Calculated properties

HSE06 on r2SCAN geometries gives an O atom (bonded to 3 In; 2.79 Å from the defect) at an O vacancy holding two H (charge +2; as one H on metal and a hydroxyl; the missing O was bonded to 4 In; nearest metals In at 2.0 Å, In at 2.3 Å, In at 2.4 Å, In at 3.0 Å and In at 3.7 Å) in In2O3 (amorphous) (remark: such values missed their lab check; a learned potential made the glass) an oxygen-17 quadrupolar coupling C_Q of 5.78 MHz.